According to LDA, a neutral Si-on-Rh antisite in YbRh2Si2 (I4/mmm) (25-atom cell) has an electronic DOS in a window of about ±0.4 eV centered on the Fermi energy of 0.414 states/eV per atom. At the rMS-RPBEl level, V substituting for W in WP2 (C2/m) (25% V) shows an electronic DOS in a window of about ±0.4 eV centered on the Fermi energy of 0.369 states/eV per atom. According to r2SCAN-L, Cu substituting for Si in Ti5Si3 (P63/mcm) (8.33% Cu) has an electronic DOS in a window of about ±0.4 eV centered on the Fermi energy of 0.746 states/eV per atom. According to HSE06, Ir_Rh in cubic Laves phase YbRh2 (sublattice concentration 1/16) has an electronic DOS in a window of about ±0.4 eV centered on the Fermi energy of 1.324 states/eV per atom, a spin polarization around the Fermi energy of -13.17 % and a largest local magnetic moment (spin contribution) of 0.206 μB. At the r2SCAN level, Hf_Zr in ZrTi2InB (P2/m, No. 10) (sublattice concentration 1/6) shows an electronic DOS in a window of about ±0.4 eV centered on the Fermi energy of 0.636 states/eV per atom. According to HSE06, Li substituting for Cu (site 2 of 3) in Ca2MgCu4Ga3 (C222) (1 in 12) has an electronic DOS in a window of about ±0.4 eV centered on the Fermi energy of 0.385 states/eV per atom. At the HSE06 level, P_As (next to 6 Cr and 3 Pd) in CrPdAs (P-62m, No. 189) (dopant: P, 16.7%) shows an electronic DOS in a window of about ±0.4 eV centered on the Fermi energy of 0.163 states/eV per atom, a spin polarization around the Fermi energy of 13.58 %, a net spin magnetisation per cell of 19.15 μB and a largest local magnetic moment (spin contribution) of 3.395 μB. At the AM05 level, Se_P in Ca2Cu4Si3P (P4mm, No. 99) (sublattice concentration 1/4) shows an electronic DOS in a window of about ±0.4 eV centered on the Fermi energy of 0.253 states/eV per atom. According to r2SCAN, Ru2CoNi3Al6 (P4mm, No. 99) has an electronic DOS in a window of about ±0.4 eV centered on the Fermi energy of 0.405 states/eV per atom. According to mBEEF, Pb_Nb in anti-NiAs-type niobium mononitride (sublattice concentration 1/18) has an electronic DOS in a window of about ±0.4 eV centered on the Fermi energy of 0.245 states/eV per atom. At the r2SCAN level, Mo4CoGaSe2S6 (R3m) shows an electronic DOS in a window of about ±0.4 eV centered on the Fermi energy of 0.251 states/eV per atom, a spin polarization around the Fermi energy of -62.55 %, a largest local magnetic moment (spin contribution) of 1.295 μB and a Mo4CoGaS8–Mo4CoGaSe8 mixing energy (F-43m endmembers as reference) of -1.829 meV atom⁻¹. At the LDA level, Lu substituting for Sc in CaScZn4 (F-43m) (1 in 4) shows an electronic DOS in a window of about ±0.4 eV centered on the Fermi energy of 0.563 states/eV per atom. According to PBEsol, Al substituting for Ta in Ta2Si (I4/mcm) (1 in 16) has an electronic DOS in a window of about ±0.4 eV centered on the Fermi energy of 0.558 states/eV per atom. According to r2SCAN, CuAl2O4 (Fd-3m) has an electronic DOS in a window of about ±0.4 eV centered on the Fermi energy of 0.425 states/eV per atom, a spin polarization around the Fermi energy of -97.04 % and a largest local magnetic moment (spin contribution) of 0.672 μB. According to AM05, Y3CTe (Cmcm, No. 63) has an electronic DOS in a window of about ±0.4 eV centered on the Fermi energy of 0.781 states/eV per atom. At the PBEsol level, CoCrP2 (P21/m, No. 11) shows an electronic DOS in a window of about ±0.4 eV centered on the Fermi energy of 0.635 states/eV per atom, a shear modulus (VRH average) of 130.8 GPa, an E_VRH of 327.2 GPa and a νH of 0.251.